Relaxed structures from a DFT study of these cases:
- an O vacancy with Mg in place of Hf beside it near the interface of amorphous HfO2 on amorphous SiO2
- an O vacancy near the interface of amorphous HfO2 on amorphous SiO2

They can include metastable forms and reference structures, such as a clean host or a free molecule. Learned potentials proposed many of the starting structures, and made any amorphous part.

A periodic cell (Hf39MgO149Si35, charge +3, net moment 1 μB), relaxed in r2SCAN:
224
Lattice="11 0 0 0 11 0 0 0 24.3671" pbc="T T T"
Hf 7.976 7.339 0.099
Si 7.916 2.309 0.173
O 6.932 3.621 0.156
Hf 3.185 10.731 0.218
O 0.61 8.644 0.461
O 1.11 3.257 0.605
Hf 4.28 7.619 0.837
O 6.97 1.177 0.946
O 9.252 2.751 1.034
Hf 10.529 4.635 1.082
O 1.512 0.212 1.302
O 8.674 5.726 1.317
O 6.193 8.037 1.275
Hf 10.717 10.263 1.289
O 8.956 8.635 1.467
Hf 7.219 10.014 1.527
O 3.914 0.823 1.856
O 3.293 9.217 1.939
O 9.004 0.104 2.035
Hf 2.175 2.067 2.037
O 0.537 5.917 2.312
O 4.131 3.311 2.403
O 3.4 6.691 2.428
Hf 5.625 1.897 2.586
O 7.346 2.929 2.946
O 5.784 10.747 2.95
O 0.192 1.561 2.966
Hf 7.81 4.911 2.983
O 0.194 9.079 2.987
Hf 9.229 1.869 3.084
O 9.758 4.118 3.177
Hf 1.68 7.657 3.232
O 7.571 9.21 3.42
O 1.616 3.543 3.471
Hf 3.948 5.011 3.509
O 5.903 5.465 3.464
Hf 9.337 8.29 3.529
Hf 3.72 10.43 3.515
O 2.559 1.004 3.916
O 8.245 6.611 4.088
Hf 0.301 5.032 4.259
O 8.242 0.607 4.463
O 2.194 5.96 4.55
O 10.95 7.127 4.549
O 5.414 1.645 4.579
O 2.807 8.727 4.553
Hf 1.076 1.959 4.92
Hf 6.683 10.204 4.91
O 9.984 2.365 5.195
O 3.889 3.876 5.218
O 7.49 4.394 5.313
O 4.656 10.242 5.328
O 0.302 0.14 5.526
O 4.526 6.335 5.53
Hf 6.637 6.277 5.486
O 6.188 8.259 5.505
O 9.278 8.998 5.488
O 1.315 3.862 5.79
O 10.105 5.214 5.926
Hf 4.222 8.366 6.148
Hf 9.29 0.331 6.154
Hf 4.458 2.193 6.204
Hf 8.913 3.653 6.425
Hf 10.036 7.303 6.412
Hf 2.87 5.27 6.46
O 2.403 1.478 6.578
O 7.408 10.62 6.79
O 8.098 6.689 6.949
O 0.435 8.59 7.132
O 8.451 1.845 7.216
Hf 1.276 10.631 7.19
O 5.952 2.872 7.418
O 1.083 5.939 7.519
O 2.803 9.376 7.503
O 3.516 3.804 7.748
O 3.41 6.887 7.658
O 4.76 0.709 7.768
O 0.519 3.161 7.837
O 10.451 0.001 7.964
O 5.077 8.807 8.021
O 5.904 5.736 8.115
Hf 6.847 1.017 8.28
O 9.018 4.271 8.399
Hf 1.66 7.696 8.479
Hf 2.297 2.435 8.703
O 2.167 0.415 8.949
Hf 7.875 6.034 8.914
Hf 0.042 4.721 8.999
O 9.888 6.719 8.956
Hf 4.083 10.33 9.006
Hf 5.292 3.866 9.153
Hf 4.96 7.21 9.259
O 6.199 10.49 9.582
O 8.586 1.022 9.687
O 6.974 7.636 9.693
O 6.412 2.289 9.844
O 0.482 9.036 9.803
O 3.897 2.615 9.941
Hf 10.221 10.815 9.933
O 3.1 8.171 9.957
O 1.468 3.647 10.131
O 7.046 4.621 10.145
O 1.136 6.358 10.093
O 4.085 5.695 10.354
Hf 8.258 2.952 10.467
Hf 10.436 7.574 10.747
O 9.128 9.255 10.745
O 10.053 3.953 10.763
Hf 7.108 9.325 10.89
O 0.032 1.148 11.04
O 5.151 8.447 11.2
O 3.973 10.765 11.152
O 8.817 6.545 11.505
Hf 2.725 6.752 11.46
Mg 4.139 1.7 11.61
Hf 0.51 2.9 11.777
Si 4.28 9.499 12.096
O 7.323 10.91 12.168
O 2.427 2.121 12.402
O 8.14 2.449 12.355
O 0.711 7.082 12.382
O 2.91 8.796 12.701
O 5.666 1.589 12.837
O 7.22 8.13 12.835
Si 7.265 1.274 13.033
Si 8.336 6.912 12.998
O 3.401 6.24 13.249
O 5.219 9.75 13.401
O 0.745 4.022 13.506
O 0.275 1.92 13.73
O 9.589 7.663 13.71
Si 1.881 1.509 13.804
O 1.924 10.908 13.757
O 7.749 5.746 13.928
Si 0.15 7.304 13.921
Si 6.25 8.684 14.095
Si 2.232 9.392 14.135
O 0.891 8.607 14.476
O 7.659 1 14.561
Si 4.308 6.197 14.58
O 5.47 7.367 14.558
O 4.913 4.691 14.702
O 9.5 4.085 14.87
Si 0.069 4.457 14.933
O 0.329 6.063 14.905
O 2.683 2.099 15.031
O 7.267 9.428 15.094
Si 8.195 4.933 15.285
O 3.234 9.27 15.362
Si 7.859 10.851 15.682
O 7.056 3.943 15.846
Si 5.452 3.905 16.033
O 3.54 6.467 15.99
O 4.947 2.374 16.183
O 9.408 10.864 16.158
O 0.678 3.871 16.282
O 8.599 6.005 16.43
Si 3.431 1.885 16.456
O 3.268 0.369 16.916
Si 3.499 9.791 16.879
O 7.045 0.164 17.029
O 0.453 1.299 16.987
O 5.043 9.573 17.187
O 4.842 4.642 17.344
Si 1.009 2.778 17.435
Si 4.212 6.134 17.441
Si 10.087 0.555 17.475
O 2.619 2.752 17.551
O 5.498 7.059 17.729
O 2.607 8.997 17.946
Si 8.924 5.807 18.011
Si 6.262 10.178 18.029
O 9.195 1.704 18.211
O 8.995 4.245 18.341
O 10.26 6.613 18.411
O 7.116 8.894 18.534
O 3.124 6.454 18.588
O 10.318 10.429 18.612
O 0.309 3.152 18.842
O 7.749 6.372 18.924
Si 6.554 7.413 18.89
Si 9.7 3 19.057
Si 2.62 7.907 19.149
O 5.848 0.042 19.325
O 1.153 7.782 19.726
Si 10.648 7.258 19.843
Si 9.762 10.142 20.111
O 9.752 8.539 20.287
O 5.91 7.275 20.358
O 3.588 8.419 20.363
O 8.279 10.722 20.376
Si 6.813 0.358 20.582
O 9.366 2.877 20.637
O 6.925 1.951 20.788
O 10.474 6.126 21.008
O 10.741 10.896 21.171
Si 4.617 7.543 21.267
Si 8.067 2.765 21.59
O 3.825 6.208 21.716
O 6.112 10.73 21.895
O 7.543 4.231 22.015
O 0.958 7.497 22.536
Si 0.275 0.33 22.616
O 0.838 1.867 22.614
Si 10.611 6.532 22.573
O 5.228 8.329 22.579
O 2.437 4.095 22.793
O 5.026 4.153 22.819
Si 3.721 5.108 22.913
O 1.587 10.288 22.937
O 8.34 1.972 23.007
O 9.332 7.352 23.087
Si 6.017 9.669 23.073
Si 6.525 4.565 23.235
Si 1.828 2.786 23.519
Si 1.46 8.671 23.482
O 10.772 5.305 23.634
O 6.646 6.094 23.675
O 10.3 0.02 23.844
O 7.433 9.344 23.809
O 3.034 8.65 23.883
O 2.948 1.775 24.145
O 3.76 5.937 24.296
O 5.16 10.255 24.34

A periodic cell (Hf39MgO149Si35, charge +4), relaxed in r2SCAN:
224
Lattice="11 0 0 0 11 0 0 0 24.3671" pbc="T T T"
O 6.974 3.662 0.092
Hf 7.984 7.358 0.084
Si 7.951 2.353 0.165
Hf 3.213 10.724 0.264
O 0.711 8.628 0.461
O 1.152 3.277 0.642
O 6.996 1.223 0.935
Hf 4.272 7.556 0.945
O 9.269 2.795 1.062
Hf 10.524 4.636 1.098
Hf 10.723 10.233 1.219
O 1.49 0.242 1.308
O 6.184 8.017 1.257
O 8.676 5.793 1.393
O 8.99 8.691 1.401
Hf 7.221 10.059 1.486
O 3.882 0.824 1.921
O 9.039 0.138 1.98
O 3.272 9.197 1.975
Hf 2.153 2.068 2.109
O 0.58 5.849 2.351
O 4.098 3.319 2.525
O 3.373 6.638 2.535
Hf 5.612 1.912 2.617
O 0.2 9.094 2.95
O 5.768 10.74 2.916
O 0.212 1.579 3.004
O 7.33 2.971 2.951
Hf 9.219 1.89 3.075
Hf 7.813 4.952 3.074
O 9.748 4.122 3.206
Hf 1.657 7.678 3.281
O 7.544 9.177 3.337
Hf 9.317 8.275 3.42
Hf 3.699 10.414 3.547
O 5.901 5.468 3.588
O 1.584 3.482 3.673
Hf 3.945 5.005 3.684
O 2.533 0.966 3.994
O 8.274 6.641 4.188
Hf 0.301 5.019 4.27
O 8.178 0.611 4.369
O 10.931 7.137 4.45
O 5.384 1.609 4.573
O 2.764 8.707 4.607
O 2.152 5.872 4.737
Hf 6.651 10.166 4.846
Hf 1.098 1.896 5.042
O 10.001 2.352 5.168
O 9.262 9.057 5.337
O 4.645 10.209 5.32
O 3.813 3.808 5.368
O 7.563 4.426 5.355
O 6.147 8.228 5.487
O 0.261 0.112 5.615
O 4.496 6.299 5.601
Hf 6.596 6.255 5.607
O 10.162 5.298 5.952
Hf 9.203 0.323 6.092
O 1.189 3.736 6.235
Hf 4.209 8.374 6.235
Hf 4.459 2.056 6.252
Hf 9.945 7.371 6.262
Hf 8.994 3.651 6.436
Hf 2.89 5.218 6.637
O 2.424 1.449 6.702
O 7.321 10.664 6.701
O 8.113 6.793 6.99
O 0.54 8.259 7.086
O 8.471 1.85 7.192
Hf 0.933 10.318 7.282
O 5.979 2.844 7.356
O 0.397 3.329 7.423
O 4.906 0.553 7.646
O 2.765 9.531 7.637
O 3.431 6.902 7.704
O 9.918 10.368 7.784
O 1.269 5.733 7.871
O 3.515 3.687 7.954
O 5.952 5.705 8.016
O 5.141 8.706 8.06
Hf 6.842 1.007 8.255
O 9.048 4.308 8.361
Hf 2.128 2.244 8.658
Hf 1.737 7.636 8.69
O 0.84 0.699 8.764
Hf 7.909 6.091 8.905
Hf 5.37 3.958 9.01
Hf 10.945 4.79 9.108
Hf 4.18 10.292 9.11
O 9.92 6.606 9.169
Hf 4.913 7.191 9.435
O 8.537 1.134 9.647
O 3.495 1.334 9.635
O 6.217 10.453 9.629
O 0.51 9.055 9.657
O 6.212 2.317 9.845
O 6.972 7.597 9.754
Hf 10.14 10.852 9.8
O 3.257 8.285 9.855
O 7.068 4.656 10.097
O 1.503 3.628 10.177
O 4.082 5.295 10.209
O 1.156 6.328 10.38
Hf 8.119 2.936 10.572
O 9.996 3.771 10.745
O 9.12 9.29 10.709
Hf 10.479 7.721 10.896
Hf 7.113 9.29 11.036
O 10.838 0.949 11.24
O 3.915 10.449 11.22
O 5.206 8.219 11.323
Hf 2.441 5.252 11.54
Mg 4.029 1.36 11.569
O 8.969 6.681 11.775
Hf 0.354 2.676 11.902
O 7.347 10.935 12.118
Si 4.218 9.208 12.197
O 2.404 2.155 12.319
O 7.941 2.468 12.432
O 0.494 7.647 12.548
O 5.471 1.633 12.785
Si 7.008 1.251 13.01
O 1.017 4.502 12.962
O 3.485 5.961 13.02
O 7.313 8.232 12.976
O 2.954 8.658 13.025
Si 8.426 7.035 13.243
O 5.262 9.728 13.365
Si 1.941 1.545 13.802
O 0.398 2.02 13.79
O 2.097 10.954 13.772
O 7.712 5.838 14.041
Si 0.124 7.602 14.121
O 9.512 7.759 14.2
Si 6.21 8.685 14.155
O 9.699 4.245 14.271
Si 2.306 9.456 14.299
Si 4.346 6.079 14.393
O 5.403 7.326 14.417
O 7.412 0.936 14.544
Si 0.281 4.642 14.489
O 5.065 4.636 14.595
O 0.524 6.206 14.802
O 0.918 8.819 14.806
O 2.876 2.168 14.927
Si 8.403 4.809 15.099
O 7.09 9.407 15.293
O 3.339 9.415 15.53
O 7.249 3.826 15.693
Si 7.681 10.888 15.733
O 0.737 3.892 15.835
O 3.497 6.343 15.763
Si 5.641 3.933 15.95
O 9.235 10.964 16.202
O 5.007 2.482 16.295
Si 3.459 2.035 16.43
O 9.039 5.594 16.356
O 0.363 1.437 16.862
O 3.198 0.562 17.009
Si 3.377 9.975 17.04
O 6.862 0.294 17.061
Si 0.938 2.957 17.143
O 5.112 4.852 17.206
Si 4.235 6.227 17.209
Si 10.041 0.668 17.434
O 2.543 2.97 17.382
O 5.403 7.34 17.436
O 4.836 9.756 17.633
Si 8.932 5.738 17.953
O 2.387 9.126 17.985
O 9.184 1.803 18.238
Si 6.196 10.365 18.186
O 7.623 6.525 18.365
O 3.161 6.551 18.369
O 0.201 3.466 18.497
O 10.205 6.574 18.463
O 7.066 9.049 18.563
O 10.357 10.549 18.567
O 8.746 4.32 18.679
Si 6.469 7.549 18.654
Si 9.714 3.103 19.06
Si 2.592 7.924 19.062
O 5.937 0.234 19.499
O 1.198 7.596 19.729
Si 10.653 7.233 19.859
O 5.845 7.185 20.099
Si 9.868 10.205 20.081
O 9.853 8.596 20.227
O 3.59 8.419 20.254
O 8.401 10.778 20.433
Si 6.983 0.508 20.686
O 9.643 2.893 20.678
O 7.167 2.097 20.788
O 10.428 6.152 21.056
Si 4.662 7.575 21.134
O 10.916 10.902 21.117
Si 8.319 2.857 21.617
O 3.891 6.283 21.735
O 7.766 4.32 22.023
O 6.297 10.974 22.044
O 5.34 8.496 22.304
O 1.022 7.482 22.536
Si 0.398 0.324 22.588
O 0.942 1.866 22.646
Si 10.642 6.564 22.608
O 5.144 4.205 22.681
O 2.542 4.103 22.835
Si 3.827 5.131 22.891
O 8.501 2.039 23.034
Si 6.055 9.752 23.031
O 1.701 10.272 22.957
O 9.401 7.428 23.134
Si 6.633 4.606 23.152
Si 1.566 8.639 23.482
Si 1.911 2.802 23.566
O 6.708 6.143 23.576
O 10.776 5.328 23.665
O 7.431 9.347 23.814
O 10.368 10.973 23.759
O 3.139 8.595 23.898
O 3.007 1.78 24.209
O 3.893 5.901 24.314
O 5.178 10.283 24.318

A periodic cell (Hf39MgO149Si35, charge +4), relaxed in r2SCAN:
224
Lattice="11 0 0 0 11 0 0 0 24.3671" pbc="T T T"
Si 7.869 2.339 0.197
Hf 3.176 10.729 0.211
O 6.97 3.748 0.285
O 0.519 8.669 0.386
O 1.099 3.254 0.599
Hf 4.245 7.611 0.881
O 6.89 1.229 0.951
O 9.231 2.761 1.007
Hf 10.567 4.679 1.005
O 8.738 5.798 1.084
O 1.51 0.171 1.315
O 6.168 8.067 1.266
Hf 10.69 10.277 1.284
O 8.91 8.636 1.423
Hf 7.18 10.015 1.505
O 3.873 0.813 1.875
O 3.295 9.196 1.943
O 8.953 0.133 1.982
Hf 2.129 2.04 2.037
O 0.561 5.856 2.331
O 4.087 3.279 2.413
O 3.355 6.661 2.494
Hf 5.584 1.88 2.586
Hf 7.717 4.89 2.574
O 0.171 1.503 2.932
O 7.312 2.936 2.944
O 5.716 10.704 2.916
O 9.645 4.228 2.997
O 0.153 8.993 2.966
Hf 9.224 1.897 3.053
Hf 1.612 7.55 3.316
O 5.873 5.385 3.368
Hf 9.285 8.21 3.449
O 7.603 9.275 3.425
Hf 3.904 4.963 3.533
Hf 3.654 10.389 3.516
O 1.58 3.487 3.554
O 8.159 6.505 3.846
O 2.528 0.975 3.922
Hf 0.174 4.878 4.254
O 8.308 0.647 4.47
O 10.854 7.024 4.518
O 5.496 1.544 4.592
O 2.111 5.823 4.641
O 2.784 8.678 4.582
Hf 6.575 10.289 4.84
Hf 1.074 1.93 4.936
O 10.127 2.773 4.958
O 3.891 3.745 5.222
Hf 6.657 6.252 5.282
O 6.105 8.291 5.367
O 4.559 10.304 5.394
O 4.533 6.269 5.465
O 9.257 8.905 5.466
O 0.196 0.191 5.55
O 7.325 4.382 5.558
O 10.097 5.199 5.994
O 1.331 3.731 6.129
Hf 9.226 10.955 6.128
Hf 4.462 2.067 6.194
Hf 4.236 8.356 6.155
Hf 8.882 3.587 6.383
Hf 10.044 7.236 6.428
Hf 2.959 5.221 6.488
O 2.387 1.356 6.566
O 7.237 10.631 6.743
O 8.061 6.721 6.87
O 0.571 8.474 7.018
O 8.676 1.707 7.082
Hf 1.19 10.546 7.196
O 6.02 2.605 7.423
O 0.774 3.288 7.414
O 1.186 5.884 7.544
O 3.485 6.875 7.642
O 2.833 9.447 7.63
O 3.642 3.708 7.725
O 10.223 10.544 7.882
O 5.177 8.726 7.998
O 4.253 0.855 8.15
O 5.89 5.635 8.18
Hf 7.131 1.015 8.332
O 9.14 4.206 8.35
Hf 1.75 7.686 8.471
Hf 2.527 2.221 8.665
Hf 7.879 5.991 8.818
Hf 0.098 4.744 8.901
O 9.928 6.678 8.868
O 1.352 0.557 8.969
Hf 5.399 3.74 9.134
Hf 4.308 10.161 9.125
Hf 5.04 7.14 9.302
O 6.374 10.459 9.465
O 8.795 1.115 9.615
O 7.043 7.54 9.726
O 0.609 8.981 9.754
O 6.528 2.225 9.867
O 1.355 3.388 9.869
O 3.19 8.21 9.94
Hf 10.45 10.83 9.869
O 3.92 2.73 10.054
O 7.14 4.577 10.108
O 1.187 6.309 10.087
O 4.095 5.78 10.47
Hf 8.344 2.954 10.574
Hf 10.462 7.556 10.677
O 9.284 9.283 10.668
O 10.134 4.035 10.801
Hf 7.267 9.379 10.932
O 5.229 8.622 11.136
O 4.008 10.851 11.153
O 10.888 1.153 11.279
Hf 2.745 6.86 11.488
O 8.918 6.594 11.573
Mg 4.255 1.803 11.72
Hf 0.558 2.866 11.658
Si 4.369 9.609 12.127
O 7.353 10.905 12.101
O 0.707 7.168 12.341
O 2.426 2.12 12.425
O 8.143 2.405 12.383
O 2.964 8.918 12.702
O 7.272 8.145 12.851
Si 7.117 1.268 13.014
O 5.627 1.773 12.959
Si 8.383 6.928 13.05
O 3.364 6.332 13.284
O 5.282 9.787 13.448
O 0.705 3.635 13.741
Si 1.942 1.498 13.836
O 1.683 10.924 13.752
O 0.357 2.186 13.863
O 7.744 5.741 13.919
Si 0.194 7.279 13.904
O 9.621 7.608 13.858
Si 6.304 8.705 14.124
Si 2.218 9.45 14.135
O 7.651 0.938 14.513
O 0.997 8.506 14.526
Si 4.297 6.258 14.604
O 5.489 7.394 14.559
O 4.857 4.738 14.724
O 0.458 5.91 14.705
O 9.46 4.072 14.908
O 2.73 2.002 15.091
Si 0.002 4.424 15.089
O 7.342 9.392 15.134
Si 8.152 4.951 15.293
O 3.236 9.489 15.345
Si 7.912 10.859 15.658
O 7.017 3.992 15.878
Si 5.413 3.948 16.045
O 3.525 6.562 16.004
O 9.469 10.932 16.129
O 4.951 2.415 16.253
O 0.61 3.921 16.447
O 8.623 6.019 16.412
Si 3.459 1.899 16.55
Si 3.552 9.854 16.898
O 7.144 0.164 17.042
O 3.314 0.42 17.112
O 0.479 1.328 17.054
O 5.113 9.618 17.089
O 4.809 4.704 17.349
Si 10.083 0.593 17.489
Si 4.159 6.18 17.464
Si 1.016 2.788 17.559
O 2.623 2.819 17.583
O 5.408 7.13 17.813
O 2.691 8.989 17.927
Si 8.915 5.846 18.005
Si 6.303 10.193 17.999
O 9.203 1.756 18.226
O 9.068 4.296 18.361
O 10.216 6.719 18.369
O 3.038 6.444 18.596
O 7.116 8.902 18.556
O 10.271 10.455 18.62
O 7.691 6.351 18.886
Si 6.531 7.434 18.92
O 0.324 3.13 18.972
Si 9.698 3.03 19.108
Si 2.609 7.924 19.146
O 5.836 0.065 19.277
O 1.116 7.911 19.671
Si 10.632 7.337 19.802
Si 9.718 10.179 20.121
O 9.704 8.575 20.299
O 5.942 7.299 20.413
O 3.575 8.385 20.38
O 8.244 10.779 20.396
Si 6.763 0.398 20.555
O 9.298 2.915 20.673
O 6.852 1.995 20.773
O 10.517 6.157 20.929
O 10.711 10.917 21.18
Si 4.62 7.54 21.289
Si 7.983 2.797 21.598
O 3.874 6.184 21.752
O 6.04 10.763 21.857
O 7.493 4.265 22.068
Si 10.659 6.552 22.494
O 0.99 7.532 22.474
Si 0.272 0.353 22.611
O 0.836 1.888 22.593
O 5.193 8.363 22.596
O 2.439 4.091 22.793
O 5.011 4.131 22.947
O 1.589 10.313 22.927
O 8.207 1.997 23.021
Si 3.712 5.105 22.956
O 9.353 7.356 22.981
Si 5.976 9.718 23.048
Si 6.501 4.616 23.296
Si 1.825 2.786 23.512
Si 1.442 8.695 23.458
O 10.851 5.339 23.559
O 6.584 6.157 23.69
O 7.413 9.407 23.761
O 10.307 0.078 23.856
O 3.005 8.655 23.913
O 2.925 1.768 24.157
O 3.701 5.939 24.337
Hf 7.987 7.423 24.325
O 5.155 10.306 24.336

A periodic cell (Hf39MgO149Si35), relaxed in r2SCAN:
224
Lattice="11 0 0 0 11 0 0 0 24.3671" pbc="T T T"
O 7.031 3.684 0.088
Si 7.998 2.372 0.19
Hf 8.045 7.346 0.151
Hf 3.293 10.752 0.232
O 0.755 8.714 0.485
O 1.215 3.259 0.565
O 7.023 1.248 0.921
Hf 4.331 7.603 0.91
O 9.314 2.799 1.081
Hf 10.619 4.625 1.153
O 6.248 8.003 1.23
O 1.601 0.263 1.25
Hf 10.8 10.344 1.304
O 9.054 8.716 1.386
O 8.735 5.833 1.494
Hf 7.269 10.067 1.481
O 3.972 0.864 1.874
O 3.382 9.249 1.923
O 9.033 0.141 1.965
Hf 2.219 2.087 2.076
O 0.681 5.871 2.282
O 4.207 3.368 2.489
O 3.476 6.687 2.489
Hf 5.671 1.936 2.639
O 0.207 1.475 2.935
O 5.837 10.74 2.909
O 7.388 3.001 2.977
O 0.238 9.12 2.959
Hf 9.262 1.881 3.097
O 9.845 4.123 3.225
Hf 7.92 4.964 3.222
Hf 1.695 7.654 3.25
O 7.562 9.102 3.291
O 1.6 3.493 3.412
Hf 9.372 8.267 3.395
Hf 3.756 10.445 3.533
Hf 4.024 5.049 3.673
O 5.996 5.479 3.659
O 2.57 0.996 3.944
O 8.19 0.58 4.344
Hf 0.421 4.997 4.322
O 8.386 6.657 4.33
O 10.959 7.11 4.398
O 2.775 8.754 4.543
O 5.343 1.606 4.556
O 2.226 5.976 4.613
Hf 6.707 10.065 4.844
Hf 1.129 1.979 4.99
O 10.014 2.313 5.164
O 3.886 3.829 5.303
O 9.284 9.09 5.282
O 4.712 10.146 5.269
O 7.694 4.417 5.431
O 6.179 8.148 5.499
O 0.297 0.153 5.619
O 4.497 6.266 5.602
Hf 6.574 6.187 5.734
O 1.283 3.859 5.829
O 10.216 5.304 6.015
Hf 9.222 0.334 6.06
Hf 9.86 7.312 6.199
Hf 4.185 8.331 6.224
Hf 4.437 2.086 6.253
O 2.413 1.555 6.637
Hf 9.129 3.615 6.559
Hf 2.789 5.115 6.587
O 7.334 10.627 6.679
O 8.101 6.807 7.066
O 0.496 8.103 7.069
O 8.426 1.826 7.155
Hf 0.892 10.154 7.197
O 5.956 2.851 7.337
O 2.782 9.546 7.502
O 4.882 0.537 7.581
O 3.308 6.886 7.609
O 9.886 10.321 7.735
O 3.476 3.651 7.909
O 1.271 5.558 8.008
O 5.932 5.687 7.975
O 5.103 8.665 8.016
O 0.096 3.029 8.053
Hf 6.806 0.971 8.219
O 8.874 4.268 8.452
Hf 1.948 2.218 8.572
O 0.964 0.448 8.713
Hf 1.666 7.483 8.713
Hf 5.319 3.938 8.988
Hf 7.872 6.072 8.972
Hf 4.083 10.329 9.053
Hf 10.88 4.612 9.212
O 9.864 6.515 9.259
Hf 4.864 7.215 9.403
O 8.504 1.081 9.623
O 3.422 1.338 9.581
O 0.437 8.959 9.606
O 6.122 10.458 9.594
Hf 10.142 10.807 9.727
O 6.178 2.296 9.789
O 6.907 7.579 9.786
O 3.187 8.267 9.787
O 6.957 4.653 10.148
O 4.031 5.305 10.164
O 1.52 3.611 10.315
Hf 8.058 2.908 10.541
O 1.143 6.34 10.498
O 9.067 9.285 10.659
O 9.926 3.731 10.868
Hf 10.408 7.71 10.897
Hf 7.052 9.354 11.008
O 10.884 0.933 11.124
O 3.791 10.43 11.188
O 5.135 8.24 11.309
Mg 3.975 1.348 11.514
Hf 2.425 5.185 11.504
Hf 0.323 2.62 11.929
O 8.947 6.675 11.883
O 7.262 10.899 12.147
Si 4.137 9.217 12.175
O 2.365 2.094 12.344
O 7.855 2.42 12.377
O 0.367 7.859 12.578
O 5.344 1.685 12.756
Si 6.844 1.25 12.962
O 0.974 4.463 12.982
O 3.453 5.913 13.024
O 7.244 8.237 12.989
O 2.901 8.636 13.045
Si 8.377 7.083 13.319
O 5.157 9.734 13.367
Si 1.917 1.521 13.823
O 0.355 1.927 13.8
O 2.132 10.938 13.892
Si 0.048 7.681 14.14
Si 6.127 8.706 14.139
O 7.69 5.894 14.164
O 9.64 4.224 14.274
O 9.439 7.84 14.29
Si 4.302 6.068 14.388
O 5.339 7.333 14.415
Si 2.311 9.42 14.352
O 7.285 0.978 14.52
Si 0.221 4.66 14.46
O 5.047 4.643 14.622
O 0.432 6.237 14.731
O 2.8 2.248 14.934
O 0.916 8.81 14.893
Si 8.38 4.798 15.147
O 6.986 9.444 15.29
O 3.358 9.342 15.581
Si 7.567 10.945 15.699
O 7.208 3.84 15.756
O 0.698 3.942 15.822
O 3.447 6.326 15.76
Si 5.59 3.942 15.985
O 9.123 0.015 16.2
O 4.932 2.498 16.335
Si 3.38 2.052 16.422
O 9.109 5.489 16.411
O 0.255 1.49 16.847
O 3.065 0.558 16.923
O 6.758 0.345 17.037
Si 0.864 2.994 17.119
Si 3.325 9.985 17.061
O 5.07 4.875 17.23
Si 4.198 6.254 17.204
Si 9.937 0.718 17.421
O 2.461 2.963 17.405
O 5.314 7.407 17.424
O 4.726 9.87 17.778
Si 8.92 5.765 17.981
O 2.324 9.13 17.999
O 9.093 1.865 18.231
O 7.624 6.631 18.217
Si 6.138 10.435 18.195
O 3.1 6.541 18.361
O 0.117 3.524 18.464
O 10.202 6.577 18.506
O 7.008 9.109 18.539
Si 6.433 7.594 18.578
O 10.293 10.613 18.562
O 8.677 4.394 18.794
Si 9.65 3.148 19.063
Si 2.579 7.925 19.063
O 5.958 0.318 19.515
O 1.2 7.624 19.779
Si 10.656 7.253 19.891
O 5.884 7.178 20.049
Si 9.864 10.232 20.082
O 3.616 8.415 20.227
O 9.848 8.623 20.221
O 8.4 10.797 20.46
Si 6.993 0.538 20.713
O 9.655 2.886 20.676
O 7.176 2.124 20.844
O 10.445 6.177 21.093
Si 4.707 7.574 21.087
O 10.912 10.917 21.123
Si 8.354 2.873 21.647
O 3.941 6.277 21.684
O 7.82 4.346 22.032
O 6.304 10.973 22.054
O 5.392 8.489 22.26
Si 0.427 0.335 22.59
O 0.996 1.872 22.581
O 1.047 7.483 22.589
O 5.2 4.227 22.675
Si 10.664 6.572 22.653
O 2.598 4.112 22.777
Si 3.875 5.15 22.864
O 1.728 10.28 22.911
Si 6.121 9.721 23.024
O 8.553 2.057 23.052
Si 6.684 4.631 23.164
O 9.428 7.445 23.156
Si 1.978 2.796 23.505
Si 1.588 8.676 23.5
O 6.762 6.162 23.582
O 10.784 5.326 23.693
O 10.434 0.028 23.8
O 7.499 9.332 23.788
O 3.173 8.625 23.862
O 3.104 1.777 24.088
O 3.921 5.939 24.268
O 5.253 10.232 24.319
